Simulation summary

Al_Ti in TiSn₃O₈ (Immm) (Δμ at the growth limit of lowest defect ΔHf) was studied in r²SCAN with HSE06 band edges (remark: further charges may be stable), where its defect formation enthalpy with the Fermi energy at midgap equals 0.72 eV.

Within r2SCAN, diniobium carbide (Nb₂C) (P3̄m1) is found to have a lowest plasmon energy ħω_pl of 18.94 eV and a hyperbolic window width of 0.00 eV.

W(110) on SiO2(111) (α-cristobalite structure) was studied in r²SCAN+rVV10 with HSE06 band edges, where its n-type Schottky barrier equals 4.06 eV. Experimentally, W on SiO2 (amorphous) has a Schottky barrier for electrons of 3.6 eV (film).

The 197Au Mössbauer spectrum of LaIrAuAl5 (Imm2) was studied in r2SCAN, where its nuclear quadrupole splitting of Au equals -0.42 mm/s, its Vzz(Au) equals -3.92 ×10²¹ V/m² and its electric field gradient asymmetry η at the gold nucleus equals 0.27.

Mg₄MnTe₄S (I4̄) was studied in r²SCAN+rVV10, where its rms thermal displacement of Mg atoms parallel to c at 298 K equals 0.135 Å, its r.m.s. amplitude of thermal vibration of Mg transverse to the c-axis at T = 298 K equals 0.135 Å, its rms thermal displacement of Mn atoms parallel to c at 298 K equals 0.140 Å, its r.m.s. amplitude of thermal vibration of Mn transverse to the c-axis at T = 298 K equals 0.136 Å, its rms thermal displacement of Te atoms parallel to c at 298 K equals 0.127 Å and its r.m.s. amplitude of thermal vibration of Te transverse to the c-axis at T = 298 K equals 0.127 Å.

CsMn(CN)₃ (Fm3̄m) (at 300 kelvin) was studied in r2SCAN, where its anharmonic phonon linewidth as a percentage of phonon frequency (weighted by heat capacity) equals 1.6.

Within r2SCAN, ordered Ba₂Mg₀.₅Zn₀.₅ (P4/mmm) is found to have an electric field gradient asymmetry η at the magnesium nucleus of 0.00 and an electric field gradient asymmetry η at the zinc nucleus of 0.00.

The Mössbauer hyperfine parameters of 197Au in La₄IrAu₂ (C2/m) was studied in r2SCAN, where its nuclear quadrupole splitting of Au equals 2.85 mm/s, its Vzz(Au) equals 25.6 ×10²¹ V/m² and its electric field gradient asymmetry η at the gold nucleus equals 0.54.

BiClTe on In2Se3-tet was studied in r²SCAN+rVV10 with HSE06 band edges, where its CBM of BiClTe relative to In₂Se₃-tet equals -0.567 eV.

The Mössbauer hyperfine parameters of 197Au in Hf₂IrAu (P4/mmm) was studied in r2SCAN, where its nuclear quadrupole splitting of Au equals 0.38 mm/s, its Vzz(Au) equals 3.60 ×10²¹ V/m² and its electric field gradient asymmetry η at the gold nucleus equals 0.00.

Within r²SCAN + SOC, K7CaGd2B15O30 (R32) is found to have a gadolinium orbital moment m_orb for S ∥ c of 0.016 μB and a Gd orbital magnetic moment (spin quantization axis along a) of 0.016 μB.

Within r²SCAN with HSE06 band edges, V_O in ordered LiTa₀.₂₅Nb₀.₇₅O₃ (R3) (9b site (0.01, 0.38, 0.47), under growth conditions most favorable to the defect) (remark: further charges may be stable) is found to have a defect formation enthalpy with the Fermi energy at midgap of -0.80 eV.